Calculated properties

| Formula | Space group | Case | Functional | Atomic volume [A^3/atom] |
|---|---|---|---|---|
| orthorhombic ordered Mg0.375Zn0.625Te | Pmm2, No. 25 | Pmm2 order with 58% unlike pairs | GGA-PBEsol | 29.9 |